First-principles data

| Formula | Case | Functional | Remark | Result |
|---|---|---|---|---|
| a free-standing (101) film of 8 cation layers cut from non-polar orthorhombic (Pbcn) ZrO2 | indexed on a 5.0 × 5.6 × 5.2 Å cell, with 3 H2O taken up on each face per 41 Å² cell | LDA on r²SCAN+rVV10 geometries | not checked against measurements | energy of the parent bulk crystal relative to the bulk monoclinic (P21/c) phase 198.1 meV per cation |
| a free-standing (011) film of 3 cation layers cut from polar orthorhombic (Pca21) Hf0.5Zr0.5O2 | polar axis c, Hf and Zr in alternate planes, bare, faces named by its polarization as cut | HSE06 on r²SCAN+rVV10 geometries | not checked against measurements | energy of the parent bulk crystal relative to the bulk monoclinic (P21/c) phase 66.5 meV per cation |
| unsupported 4-cation-layer (111) slab cleaved from ferroelectric o-HfO₂ (Pca21) | polar axis c, bare | HSE06 on r²SCAN+rVV10 geometries | not checked against measurements | energy of the parent bulk crystal relative to the bulk monoclinic (P21/c) phase 72.4 meV per cation; vacuum level on the side the polarization points toward minus that on the opposite side -1.87 eV |